Computed values

r²SCAN run on Mg4ZrAg5 (space group P4/mmm), (110) surface, 8.9 Å film (remark: doubtful) finished: DOS within ~0.2 eV of EF = 0.572 states/eV per atom
r²SCAN run on tetragonal Nb5CrMn4 (101) (space group P4/mmm), 11.9 Å slab finished: DOS within ~0.2 eV of EF = 0.579 states/eV per atom, spin polarization ratio near the Fermi energy = -4.85 %, largest on-site spin moment = 4.100 Bohr magnetons
r2SCAN+SOC run on BaRu2Ge2 (space group Fddd), (010) surface, 10.5 Å film finished: DOS within ~0.2 eV of EF = 0.595 states/eV per atom
PBEsol run on Ti2Co7 (space group Fmmm), (001) surface, 17.4 Å film finished: DOS within ~0.2 eV of EF = 1.327 states/eV per atom, spin polarization ratio near the Fermi energy = -48.44 %, largest on-site spin moment = 1.565 Bohr magnetons
r²SCAN run on Sc2AsTe (space group R-3m), (10-10) surface, 11.3 Å film finished: DOS within ~0.2 eV of EF = 0.522 states/eV per atom
r2SCAN+D3(BJ)-ATM run on hexagonal MgCu2In (10-10) (space group P6_3/mmc), 11.3 Å slab (remark: doubtful) finished: DOS within ~0.2 eV of EF = 0.367 states/eV per atom
vdW-DF-C09 run on orthorhombic Ni5Ga6 (001) (space group Immm), 17.8 Å slab finished: DOS within ~0.2 eV of EF = 0.439 states/eV per atom
rVV10 run on Sc5CN4 (space group I4/m) finished: DOS within ~0.2 eV of EF = 0.309 states/eV per atom